According to DFT-LDA, cooperite (PtS) has a computed band gap of 0.50 eV. In the lab, it shows a band gap of 0.64 eV (thermal gap). At the HISS+SOC level, SnIn2CdAs4 (space group I-42m) shows a computed band gap of 0.60 eV.